Relaxed structures from a DFT study of a regular Si-O bond near the interface of orthorhombic Hf0.5Zr0.5O2(100) on amorphous SiO2

They can include metastable forms and reference structures, such as a clean host or a free molecule. Learned potentials proposed many of the starting structures, and made any amorphous part.

A reaction's end (ClHHf25O174Si37Zr25), relaxed in r2SCAN:
263
Lattice="11.3069 0 0 0.0483 11.343 0 0 0 25.8547" pbc="T T T"
O 9.684 7.99 0.01
O 11.19 10.264 0.019
O 6.72 1.073 0.143
O 2.874 6.008 0.178
O 4.955 7.643 0.235
O 9.3 1.883 0.285
O 0.341 6.776 0.318
O 7.267 8.839 0.26
O 4.873 4.117 0.395
O 2.443 10.914 0.375
Zr 9.11 4.119 0.942
Hf 1.092 4.966 0.939
Zr 2.416 1.839 0.953
Hf 3.562 9.3 1.062
Zr 11.296 8.605 1.188
Hf 5.905 2.779 1.349
Zr 4.645 5.836 1.306
Zr 6.83 10.7 1.259
Hf 10.463 0.606 1.425
Hf 8.231 7.397 1.404
O 8.794 10.733 1.728
O 4.25 1.594 1.773
O 10.914 3.678 1.815
O 6.597 6.192 1.861
O 1.867 8.437 1.869
O 7.684 3.321 2.423
O 2.022 3.413 2.429
O 5.324 10.081 2.399
O 0.935 1.086 2.45
O 8.894 5.606 2.585
O 4.167 7.907 2.648
O 9.915 7.923 2.56
O 6.484 1.018 2.721
O 3.206 5.583 2.673
O 11.035 10.234 2.671
O 0.695 6.113 2.933
O 5.285 4.03 2.998
O 7.486 8.661 2.973
O 3.013 10.713 3.016
O 9.78 1.612 3.096
Zr 4.6 0.512 3.614
Zr 0.254 2.85 3.611
Zr 2.423 7.329 3.617
Zr 7.061 5.115 3.651
Zr 9.267 9.695 3.715
Hf 7.942 1.814 4.002
Hf 3.421 4.075 4.02
Hf 10.305 6.297 4.015
Hf 5.648 8.588 3.957
Hf 1.258 10.878 3.97
O 3.476 1.982 4.439
O 10.313 4.232 4.503
O 5.824 6.527 4.479
O 1.221 8.787 4.48
O 8.078 11.098 4.511
O 0.497 1.275 5.017
O 5.065 10.335 5.03
O 7.285 3.555 5.062
O 2.743 5.81 5.128
O 9.556 8.09 5.057
O 1.666 3.551 5.221
O 8.46 5.825 5.239
O 3.921 8.081 5.226
O 6.15 1.304 5.288
O 10.703 10.378 5.25
O 9.143 2.009 5.74
O 4.675 4.245 5.714
O 0.174 6.517 5.717
O 6.942 8.799 5.686
O 2.479 11.075 5.694
Zr 2.295 1.791 6.277
Zr 9.096 4.075 6.298
Zr 4.566 6.351 6.272
Zr 0.052 8.631 6.26
Zr 6.848 10.904 6.278
Hf 10.342 0.62 6.599
Hf 5.861 2.874 6.647
Hf 8.104 7.429 6.61
Hf 3.662 9.677 6.6
Hf 1.353 5.124 6.655
O 10.931 3.967 7.139
O 1.93 8.551 7.095
O 4.136 1.753 7.177
O 6.415 6.221 7.157
O 8.672 10.793 7.155
O 0.809 1.111 7.576
O 9.88 7.949 7.643
O 7.614 3.45 7.749
O 3.136 5.642 7.696
O 5.41 10.232 7.677
O 4.327 7.943 7.799
O 11.021 10.209 7.807
O 6.549 1.152 7.888
O 1.955 3.377 7.913
O 8.779 5.692 7.883
O 0.725 6.245 8.346
O 3.049 10.783 8.334
O 9.729 1.755 8.363
O 5.247 3.967 8.438
O 7.497 8.542 8.36
Zr 2.481 7.457 8.818
Zr 4.764 0.627 8.945
Zr 0.12 2.859 8.918
Zr 6.961 5.225 8.933
Zr 9.212 9.723 8.896
Hf 1.21 10.818 9.127
Hf 10.207 6.446 9.207
Hf 3.424 3.982 9.299
Hf 5.668 8.707 9.317
Hf 7.88 1.948 9.355
O 1.124 8.749 9.614
O 10.32 4.389 9.814
O 3.451 1.927 9.888
O 5.789 6.634 9.882
O 8.321 11.304 9.965
O 0.57 1.206 10.076
O 9.596 8.145 10.248
O 2.683 5.806 10.25
O 3.769 8.196 10.3
O 5.078 10.423 10.293
O 6.158 1.388 10.446
O 10.695 10.386 10.36
O 7.251 3.737 10.497
O 8.367 6.007 10.468
O 1.56 3.534 10.591
O 9.22 2.26 11.04
O 7.019 8.992 11.016
O 2.259 10.874 11.049
O 4.481 4.194 11.077
O 11.317 6.52 11.104
Zr 4.377 6.439 11.407
Zr 0.104 8.69 11.444
Zr 2.159 1.523 11.465
Zr 9.068 4.297 11.484
Hf 9.947 0.448 11.623
Zr 6.692 11.067 11.646
Hf 1.32 5.2 11.722
Hf 8.159 7.569 11.932
O 1.792 8.3 12.245
Hf 5.882 3.452 12.345
Hf 3.425 9.488 12.251
O 0.228 1.578 12.558
O 10.934 4.176 12.622
O 5.963 5.628 12.606
O 8.408 11.214 12.597
O 4.563 7.907 12.678
O 9.761 8.311 12.894
O 10.921 10.431 12.942
O 3.398 1.143 12.99
O 6.004 1.509 13.019
O 8.861 5.824 12.976
O 2.796 5.917 12.954
O 5.163 10.57 13.077
O 1.87 3.388 13.284
O 7.856 3.655 13.321
Si 0.279 2.923 13.41
O 7.025 7.796 13.568
Si 4.773 0.693 13.733
O 4.473 3.574 13.779
Si 6.074 6.572 13.994
Si 10.256 9.409 14.014
O 2.683 9.894 14.088
Si 8.284 4.964 14.249
Si 3.041 3.565 14.484
Si 3.141 6.3 14.55
O 4.7 6.527 14.825
O 0.234 8.823 14.78
O 11.082 2.732 14.88
O 7.001 5.617 14.957
Si 1.817 9.008 15.094
O 2.315 7.481 15.196
O 9.131 9.646 15.153
O 2.671 4.925 15.267
O 4.785 0.866 15.356
O 9.372 4.924 15.444
O 2.768 2.388 15.557
O 0.367 0.369 15.982
Si 11.067 1.838 16.218
Cl 5.056 9.264 16.277
Si 4.076 1.911 16.39
O 9.647 7.407 16.47
O 9.511 1.654 16.601
O 4.975 3.261 16.601
Si 9.26 8.98 16.65
O 1.803 9.627 16.622
Si 9.622 5.825 16.789
H 4.026 9.438 17.024
Si 0.586 10.563 17.13
O 0.536 2.69 17.347
O 7.475 3.12 17.295
O 10.986 5.2 17.397
O 10.493 9.759 17.375
O 7.871 9.142 17.489
Si 6.022 3.626 17.776
O 3.697 1.394 17.886
Si 8.688 2.233 17.861
O 8.563 5.586 17.962
O 6.064 5.186 18.225
Si 11.138 3.829 18.256
O 0.898 0.004 18.5
O 8.097 0.985 18.688
O 9.717 3.162 18.722
Si 7.122 8.915 18.936
Si 7.367 5.824 18.992
O 5.606 2.722 19.055
O 7.393 7.384 19.348
O 5.511 9.032 19.253
Si 4.291 1.834 19.353
O 0.743 4.17 19.52
O 1.298 6.832 19.718
O 7.811 9.993 19.928
Si 8.494 0.084 19.967
O 0.599 9.341 20.013
Si 0.367 10.926 19.954
O 10.119 11.237 20.027
O 4.724 0.499 20.132
O 3.349 2.658 20.405
O 7.548 5.047 20.4
Si 1.217 5.381 20.449
O 3.108 8.683 20.413
Si 1.566 8.197 20.563
Si 4.712 8.762 20.653
O 2.7 5.105 20.992
O 1.029 0.394 21.138
O 5.149 4.35 21.209
O 8.083 0.895 21.277
O 5.209 7.407 21.384
Si 3.64 3.894 21.452
Si 4.718 0.149 21.72
Si 6.659 4.611 21.68
O 0.218 5.499 21.719
O 5.064 9.915 21.74
O 1.065 7.949 22.089
O 7.291 3.252 22.257
O 3.301 0.435 22.382
Si 7.293 1.656 22.422
O 5.8 1.048 22.513
Si 1.724 0.647 22.56
O 6.571 5.755 22.83
Si 0.47 6.634 22.851
Si 5.507 6.978 22.919
O 3.446 3.639 23.046
O 1.425 2.134 23.133
O 4.139 6.62 23.691
O 10.413 6.791 23.692
O 1.254 10.92 23.671
O 8.115 1.384 23.793
O 6.2 8.191 23.762
O 1.642 6.225 23.866
Si 2.535 2.84 24.129
Si 2.862 6.936 24.677
O 3.314 1.714 24.971
O 2.697 8.472 25.149
Si 7.926 1.906 25.282
Si 10.191 6.447 25.276
Si 5.889 8.667 25.257
Si 1.144 11.098 25.257
O 1.883 3.584 25.472
O 10.684 4.796 25.514
O 7.436 3.41 25.632
O 5.215 10.097 25.623
O 0.59 1.224 25.774
O 8.641 5.901 25.817

A reaction's end (ClHHf25O174Si37Zr25), relaxed in r2SCAN:
263
Lattice="11.3069 0 0 0.0483 11.343 0 0 0 25.8547" pbc="T T T"
O 11.189 10.28 0.021
O 6.738 1.075 0.147
O 2.873 6.012 0.158
O 4.945 7.656 0.213
O 7.266 8.845 0.238
O 9.311 1.902 0.292
O 0.345 6.786 0.301
O 4.871 4.118 0.399
O 2.449 10.926 0.357
Zr 2.426 1.853 0.941
Zr 9.116 4.134 0.942
Hf 1.091 4.979 0.936
Hf 3.559 9.304 1.042
Zr 11.302 8.614 1.174
Zr 4.648 5.847 1.288
Zr 6.839 10.699 1.257
Hf 10.471 0.62 1.429
Hf 5.914 2.785 1.356
Hf 8.236 7.406 1.386
O 8.804 10.747 1.725
O 4.258 1.595 1.758
O 10.923 3.694 1.817
O 6.603 6.199 1.841
O 1.867 8.45 1.869
O 0.947 1.098 2.448
O 7.697 3.328 2.425
O 2.037 3.424 2.429
O 5.323 10.092 2.382
O 9.921 7.934 2.545
O 8.907 5.619 2.567
O 4.169 7.924 2.638
O 6.49 1.03 2.736
O 3.224 5.595 2.67
O 11.045 10.243 2.675
O 0.713 6.13 2.922
O 7.492 8.685 2.947
O 5.297 4.029 3.001
O 3.016 10.729 3.013
O 9.795 1.624 3.103
Zr 4.6 0.516 3.607
Zr 0.274 2.863 3.61
Zr 7.069 5.125 3.643
Zr 2.436 7.339 3.612
Zr 9.279 9.705 3.711
Hf 5.656 8.601 3.943
Hf 7.956 1.824 4.013
Hf 3.439 4.088 4.022
Hf 10.32 6.31 4.003
Hf 1.263 10.894 3.971
O 3.499 1.996 4.441
O 5.823 6.54 4.449
O 10.339 4.248 4.499
O 1.251 8.801 4.489
O 8.101 11.109 4.512
O 0.515 1.294 5.02
O 9.583 8.101 5.043
O 5.075 10.348 5.011
O 7.305 3.569 5.058
O 2.762 5.827 5.134
O 1.689 3.567 5.231
O 8.481 5.841 5.194
O 3.946 8.096 5.238
O 6.196 1.309 5.335
O 10.724 10.392 5.266
O 4.692 4.261 5.718
O 0.191 6.524 5.716
O 6.971 8.819 5.653
O 2.48 11.094 5.702
O 9.175 2.023 5.752
Zr 2.31 1.813 6.283
Zr 9.123 4.094 6.285
Zr 4.586 6.363 6.278
Zr 0.091 8.639 6.268
Zr 6.87 10.9 6.28
Hf 10.374 0.64 6.607
Hf 8.137 7.436 6.569
Hf 3.654 9.691 6.594
Hf 5.871 2.892 6.665
Hf 1.38 5.146 6.67
O 6.454 6.223 7.073
O 1.937 8.568 7.131
O 4.147 1.749 7.169
O 10.968 3.972 7.15
O 8.692 10.843 7.17
O 0.835 1.135 7.59
O 9.906 7.963 7.634
O 5.407 10.256 7.633
O 7.641 3.444 7.722
O 3.171 5.667 7.72
O 8.803 5.697 7.806
O 4.29 8.001 7.827
O 11.049 10.225 7.829
O 6.54 1.172 7.99
O 2.008 3.405 7.954
O 7.529 8.584 8.3
O 9.776 1.752 8.422
O 5.247 3.949 8.443
O 0.777 6.263 8.357
O 3.071 10.83 8.368
Zr 6.973 5.231 8.899
Zr 2.538 7.444 8.902
Zr 9.238 9.739 8.891
Zr 4.74 0.678 8.956
Zr 0.182 2.889 8.952
Hf 10.21 6.433 9.164
Hf 5.709 8.757 9.238
Hf 1.23 10.822 9.152
Hf 7.949 1.94 9.357
Hf 3.427 4.076 9.368
O 5.7 6.649 9.582
O 1.211 8.768 9.657
O 10.305 4.347 9.797
O 3.536 1.989 10.011
O 8.311 11.289 9.992
O 0.657 1.218 10.101
O 9.605 8.158 10.235
O 5.179 10.506 10.221
O 2.758 5.861 10.321
O 8.445 5.978 10.346
O 7.295 3.711 10.418
O 10.728 10.383 10.376
O 3.935 8.24 10.497
O 6.207 1.479 10.654
O 1.613 3.571 10.66
O 6.996 8.973 10.923
O 11.285 6.518 11.014
O 4.637 4.303 11.094
O 2.294 10.841 11.144
O 9.169 2.224 11.155
Zr 4.686 6.466 11.43
Zr 2.175 1.553 11.533
Zr 9.045 4.314 11.493
Zr 0.106 8.645 11.456
Hf 9.965 0.408 11.674
Zr 6.731 10.974 11.683
Hf 1.27 5.315 11.82
Hf 8.127 7.536 11.866
O 6.498 6.236 11.984
Hf 5.918 3.076 12.085
O 1.85 8.1 12.225
Hf 3.359 9.429 12.272
O 10.881 4.033 12.499
O 0.24 1.487 12.597
O 8.44 11.145 12.626
O 9.856 8.18 12.888
O 10.971 10.315 12.948
O 3.444 1.096 13.045
O 3.224 5.697 12.998
O 8.799 5.82 13.001
O 5.122 10.44 13.05
O 4.682 7.817 13.079
O 6.038 1.339 13.171
O 7.408 3.844 13.239
H 3.836 4.852 13.19
O 1.841 3.256 13.346
Si 0.223 2.875 13.402
O 7.266 8.333 13.517
O 4.409 3.582 13.624
O 0.878 5.895 13.722
Si 4.768 0.528 13.796
Si 10.324 9.262 14.023
Si 7.724 5.238 14.097
Si 5.963 7.642 14.12
O 2.681 9.809 14.118
Si 2.281 6.072 14.437
Si 3.058 3.407 14.501
O 6.391 6.088 14.528
O 10.934 2.664 14.845
O 0.307 8.681 14.807
O 2.535 7.415 15.243
Si 1.874 8.91 15.169
O 9.22 9.617 15.153
O 2.745 4.789 15.302
O 4.77 0.633 15.43
O 8.566 5.059 15.474
O 2.823 2.233 15.567
Cl 5.369 8.489 15.875
O 0.361 0.294 15.958
Si 11.014 1.749 16.179
Si 4.112 1.752 16.426
O 9.504 7.37 16.46
O 9.479 1.511 16.619
O 5.014 3.115 16.556
Si 9.346 5.781 16.702
Si 9.247 8.965 16.655
O 1.821 9.566 16.665
O 10.737 4.989 16.979
Si 0.589 10.507 17.133
O 0.502 2.636 17.275
O 7.471 3.051 17.292
O 10.514 9.676 17.395
O 7.872 9.21 17.509
Si 6.022 3.571 17.745
O 3.719 1.31 17.934
Si 8.661 2.141 17.859
Si 11.033 3.816 18.076
O 6.077 5.15 18.13
O 8.614 5.571 18.114
O 0.919 11.333 18.488
O 8.024 0.933 18.71
O 9.7 3.086 18.682
Si 7.104 8.931 18.936
Si 7.311 5.808 18.999
O 5.568 2.751 19.061
O 5.489 9.102 19.217
O 0.614 4.364 19.282
O 7.291 7.379 19.297
Si 4.291 1.819 19.386
O 1.277 6.914 19.671
Si 8.456 0.061 19.999
O 7.821 9.944 19.98
Si 0.336 10.963 19.953
O 10.089 11.288 20.031
O 0.553 9.384 20.075
O 4.796 0.538 20.2
Si 1.139 5.441 20.335
O 3.3 2.628 20.399
O 7.448 5.049 20.412
O 3.089 8.738 20.398
Si 1.553 8.243 20.562
Si 4.694 8.798 20.621
O 2.604 5.068 20.87
O 1.007 0.446 21.123
O 5.057 4.375 21.191
O 8.019 0.88 21.296
O 5.19 7.432 21.343
Si 3.551 3.901 21.412
O 0.176 5.529 21.64
Si 6.563 4.605 21.686
O 5.046 9.913 21.749
Si 4.715 0.148 21.774
O 1.087 7.938 22.089
O 7.186 3.239 22.255
O 3.274 0.44 22.379
Si 7.256 1.649 22.454
Si 1.697 0.662 22.553
O 5.785 1.004 22.627
O 6.495 5.753 22.83
Si 0.459 6.619 22.815
Si 5.466 7.008 22.887
O 3.36 3.687 23.013
O 1.388 2.141 23.137
O 4.089 6.67 23.648
O 10.407 6.778 23.668
O 6.183 8.202 23.738
O 1.23 10.929 23.66
O 8.138 1.425 23.795
O 1.616 6.197 23.847
Si 2.5 2.861 24.118
Si 2.824 6.94 24.656
O 3.306 1.744 24.946
O 2.656 8.473 25.145
Si 5.885 8.678 25.237
Si 1.141 11.11 25.249
Si 7.938 1.92 25.291
Si 10.194 6.453 25.257
O 1.867 3.595 25.473
O 10.686 4.804 25.511
O 7.436 3.42 25.642
O 5.212 10.106 25.608
O 0.594 1.236 25.773
O 8.643 5.91 25.801
O 9.689 7.999 25.844

A reaction's end (ClHHf25O174Si37Zr25), relaxed in r2SCAN:
263
Lattice="11.3069 0 0 0.0483 11.343 0 0 0 25.8547" pbc="T T T"
O 9.677 7.997 -0.001
O 11.184 10.277 0.021
O 6.725 1.069 0.153
O 2.867 6.011 0.166
O 4.934 7.653 0.224
O 7.254 8.841 0.25
O 9.299 1.888 0.287
O 0.333 6.782 0.315
O 4.862 4.112 0.403
O 2.441 10.924 0.369
Zr 2.418 1.848 0.945
Zr 9.106 4.127 0.942
Hf 1.082 4.974 0.939
Hf 3.546 9.301 1.058
Zr 11.289 8.613 1.181
Zr 4.639 5.84 1.294
Zr 6.827 10.696 1.27
Hf 10.462 0.614 1.432
Hf 5.904 2.779 1.359
Hf 8.225 7.401 1.395
O 8.794 10.738 1.733
O 4.247 1.59 1.773
O 10.912 3.685 1.819
O 6.593 6.191 1.846
O 1.854 8.445 1.878
O 7.686 3.321 2.428
O 2.025 3.416 2.434
O 5.318 10.087 2.409
O 0.936 1.091 2.457
O 8.895 5.611 2.573
O 9.91 7.929 2.553
O 6.48 1.025 2.739
O 3.211 5.589 2.671
O 4.155 7.921 2.655
O 11.035 10.238 2.68
O 0.7 6.121 2.93
O 5.285 4.024 3.004
O 7.479 8.67 2.965
O 3.008 10.72 3.028
O 9.783 1.616 3.107
Zr 4.595 0.51 3.62
Zr 0.261 2.854 3.614
Zr 7.057 5.117 3.646
Zr 2.419 7.33 3.619
Zr 9.266 9.699 3.719
Hf 7.945 1.816 4.017
Hf 3.424 4.081 4.022
Hf 10.304 6.304 4.008
Hf 5.643 8.593 3.963
Hf 1.253 10.885 3.981
O 3.485 1.985 4.454
O 10.325 4.239 4.505
O 5.812 6.532 4.457
O 1.236 8.793 4.497
O 8.078 11.099 4.521
O 0.502 1.285 5.033
O 5.056 10.342 5.045
O 7.291 3.559 5.06
O 2.747 5.817 5.13
O 9.563 8.094 5.053
O 1.673 3.557 5.229
O 8.466 5.832 5.206
O 6.17 1.301 5.328
O 3.935 8.085 5.261
O 10.708 10.383 5.267
O 4.676 4.251 5.718
O 0.176 6.517 5.717
O 6.948 8.811 5.678
O 2.464 11.079 5.72
O 9.159 2.01 5.758
Zr 2.304 1.803 6.29
Zr 9.107 4.086 6.292
Zr 4.571 6.35 6.288
Zr 0.074 8.629 6.275
Zr 6.84 10.896 6.288
Hf 10.363 0.629 6.609
Hf 8.116 7.423 6.583
Hf 3.64 9.677 6.624
Hf 5.856 2.884 6.666
Hf 1.363 5.136 6.663
O 6.437 6.213 7.086
O 1.919 8.562 7.14
O 4.135 1.735 7.193
O 10.948 3.964 7.161
O 8.671 10.826 7.163
O 0.824 1.121 7.607
O 9.881 7.953 7.644
O 7.627 3.436 7.722
O 3.151 5.655 7.702
O 5.404 10.239 7.701
O 8.793 5.685 7.826
O 11.023 10.212 7.824
O 1.991 3.391 7.937
O 4.264 7.991 7.865
O 6.525 1.161 7.969
O 0.757 6.261 8.343
O 7.494 8.549 8.333
O 9.762 1.743 8.423
O 5.243 3.954 8.429
O 3.058 10.815 8.379
Zr 6.954 5.236 8.916
Zr 2.513 7.417 8.919
Zr 9.185 9.726 8.874
Zr 4.744 0.646 8.975
Zr 0.175 2.88 8.951
Hf 1.21 10.817 9.137
Hf 10.209 6.423 9.183
Hf 7.927 1.938 9.338
Hf 3.425 4.056 9.349
Hf 5.669 8.725 9.308
O 5.673 6.638 9.617
O 1.188 8.765 9.662
O 10.346 4.365 9.838
O 8.24 11.269 9.949
O 3.51 1.954 9.981
O 0.6 1.198 10.132
O 9.594 8.15 10.249
O 2.73 5.811 10.268
O 10.674 10.387 10.345
O 7.3 3.706 10.405
O 8.451 5.968 10.366
O 5.056 10.48 10.36
O 6.183 1.468 10.615
O 1.599 3.511 10.621
O 3.895 8.205 10.57
O 0.056 6.571 11.023
O 6.985 8.972 10.952
O 9.156 2.21 11.134
O 4.62 4.262 11.067
O 2.234 10.831 11.105
Zr 11.327 8.693 11.408
Zr 2.184 1.533 11.511
Zr 9.025 4.298 11.51
Zr 4.636 6.389 11.5
Hf 10.03 0.447 11.663
Zr 6.795 10.999 11.674
Hf 1.217 5.207 11.812
Hf 8.095 7.512 11.899
O 6.483 6.191 11.998
Hf 5.923 3.076 12.097
Hf 3.539 9.642 12.234
O 1.862 8.312 12.278
H 2.259 7.435 12.437
O 10.862 3.956 12.5
O 8.507 11.144 12.6
O 0.284 1.461 12.651
O 2.934 5.961 12.806
O 3.528 0.876 12.917
O 9.851 8.192 12.888
O 10.989 10.311 12.905
O 8.81 5.81 13.009
O 6.127 1.3 13.129
O 4.693 7.805 13.099
O 7.452 3.823 13.237
O 5.29 10.392 13.154
O 1.904 3.257 13.261
Si 0.28 2.866 13.43
O 4.521 3.385 13.568
O 7.277 8.271 13.568
Si 4.863 0.52 13.8
O 0.76 5.796 13.767
Si 10.338 9.283 14.011
Si 7.743 5.217 14.112
O 2.774 9.852 14.092
Si 5.952 7.597 14.153
Si 2.22 6.092 14.342
Si 3.163 3.479 14.386
O 6.396 6.038 14.547
O 0.342 8.756 14.782
O 11.048 2.705 14.893
Si 1.923 8.956 15.117
O 9.242 9.633 15.15
O 2.894 4.869 15.151
O 2.494 7.432 15.159
O 4.802 0.707 15.416
O 2.854 2.323 15.478
O 8.602 5.053 15.481
Cl 5.361 8.416 15.924
O 0.393 0.314 15.977
Si 11.065 1.771 16.215
Si 4.11 1.842 16.379
O 9.543 7.374 16.442
O 5.028 3.189 16.54
O 9.51 1.563 16.61
Si 9.284 8.968 16.649
O 1.878 9.589 16.626
Si 9.379 5.787 16.703
O 10.763 4.99 17.003
Si 0.639 10.502 17.125
O 0.534 2.634 17.34
O 7.482 3.085 17.287
O 10.563 9.668 17.381
O 7.912 9.21 17.51
Si 6.033 3.61 17.741
Si 8.672 2.173 17.849
O 3.688 1.396 17.881
Si 11.049 3.825 18.109
O 6.098 5.183 18.146
O 8.635 5.603 18.114
O 0.977 11.299 18.497
O 8.026 0.958 18.683
O 9.702 3.106 18.698
Si 7.125 8.947 18.932
O 5.566 2.77 19.042
Si 7.337 5.835 19.009
O 5.503 9.1 19.2
Si 4.268 1.857 19.345
O 0.627 4.371 19.317
O 7.326 7.404 19.322
O 1.282 6.926 19.687
Si 0.346 10.964 19.95
Si 8.468 0.094 19.974
O 7.817 9.984 19.971
O 10.101 11.308 19.972
O 4.739 0.547 20.139
O 0.537 9.386 20.114
O 3.298 2.663 20.382
O 7.466 5.071 20.421
Si 1.15 5.457 20.359
O 3.091 8.757 20.389
Si 1.56 8.254 20.578
Si 4.7 8.814 20.603
O 2.616 5.095 20.903
O 0.99 0.457 21.131
O 5.073 4.379 21.198
O 8.059 0.924 21.276
O 5.183 7.452 21.344
Si 3.563 3.914 21.418
Si 4.702 0.174 21.72
Si 6.577 4.627 21.691
O 0.177 5.542 21.655
O 5.058 9.943 21.714
O 1.113 7.94 22.11
O 7.214 3.269 22.267
O 3.273 0.453 22.361
Si 7.265 1.674 22.429
O 5.781 1.047 22.544
Si 1.697 0.668 22.552
O 6.494 5.778 22.831
Si 0.463 6.628 22.831
Si 5.457 7.026 22.887
O 3.372 3.681 23.017
O 1.39 2.145 23.144
O 4.081 6.679 23.65
O 10.407 6.79 23.679
O 6.163 8.223 23.745
O 1.24 10.933 23.664
O 8.107 1.413 23.79
O 1.611 6.192 23.867
Si 2.505 2.861 24.122
Si 2.82 6.942 24.666
O 3.305 1.741 24.954
O 2.648 8.473 25.159
Si 5.871 8.679 25.25
Si 7.923 1.91 25.288
Si 10.186 6.452 25.265
Si 1.138 11.108 25.253
O 1.867 3.593 25.478
O 10.678 4.801 25.514
O 7.427 3.412 25.644
O 5.199 10.106 25.632
O 0.588 1.233 25.779
O 8.636 5.906 25.807
